Simulation summary

Calculations on H2Te2S4 (P1) with r2SCAN+rVV10 yield a conduction-band effective mass of 0.60 m₀.
Calculations on Pr5C2Br8 (P-1) with r2SCAN+rVV10 yield a conduction-band effective mass of 2.50 m₀.
Calculations on Na3Yb2CrO6 (C2/m, monoclinic) with r2SCAN+U yield a conduction-band effective mass of 27.00 m₀.
Calculations on In2PoSe2 (I41md) with r2SCAN+rVV10 yield a conduction-band effective mass of 0.18 m₀.
Calculations on K3SbO4 (P2/c, monoclinic) with DFT (r2SCAN) yield a conduction-band effective mass of 0.43 m₀.
Calculations on Sc3Np(BO3)4 (C2) with DFT (r2SCAN) yield a conduction-band effective mass of 46.00 m₀.
With DFT (r2SCAN), we obtain for Cu2(HF)2(HF2)F2 (C2/c) a conduction-band effective mass of 42.00 m₀.
With DFT (r2SCAN), we obtain for Rb3AlF6 (C2/m, monoclinic) a conduction-band effective mass of 0.51 m₀.
With r2SCAN+rVV10, we obtain for PbGa2I2Br2 (C2/m, monoclinic) a conduction-band effective mass of 0.50 m₀.
Calculations on Li4Be3(PO4)3Cl (P-43n, cubic) with DFT (r2SCAN) yield a conduction-band effective mass of 0.57 m₀.
Calculations on RbPb2BiCl8 (P2/m) with r2SCAN+rVV10 yield a conduction-band effective mass of 0.67 m₀.
Calculations on CaGdAgF6 (P-6) with DFT (r2SCAN) yield a conduction-band effective mass of 0.73 m₀.
Calculations on Na3Y(CO3)3 (Ama2, orthorhombic) with DFT (r2SCAN) yield a conduction-band effective mass of 0.98 m₀.
Calculations on HgAtF (P-1, triclinic) with r2SCAN+rVV10 yield a conduction-band effective mass of 0.20 m₀.
With r2SCAN+rVV10, we obtain for Lu(OH)2Br (Pnma, orthorhombic) a conduction-band effective mass of 1.10 m₀.
Calculations on Y6NiBr10 (P-1, triclinic) with r2SCAN+rVV10 yield a conduction-band effective mass of 0.80 m₀.
Calculations on CdIn2Se2S2 (C2) with r2SCAN+rVV10 yield a conduction-band effective mass of 0.19 m₀.
With r2SCAN+U, we obtain for LiWF5 (C2/c, monoclinic) a conduction-band effective mass of 28.00 m₀.
With r2SCAN+rVV10, we obtain for ScVTe2O8 (P21/c, monoclinic) a conduction-band effective mass of 2.70 m₀.
With r2SCAN+rVV10, we obtain for BaPTe3 (P21/c) a conduction-band effective mass of 0.66 m₀.
Calculations on Li3AmO4 (I4/mmm) with DFT (r2SCAN) yield a conduction-band effective mass of 6.20 m₀.
Calculations on NaVF6 (C2/m) with DFT (r2SCAN) yield a conduction-band effective mass of 22.00 m₀.
With r2SCAN+rVV10, we obtain for K3In2As3 (Cmce, orthorhombic) a conduction-band effective mass of 0.17 m₀.
With r2SCAN+rVV10, we obtain for CLYB (R-3m, rhombohedral) a conduction-band effective mass of 2.30 m₀.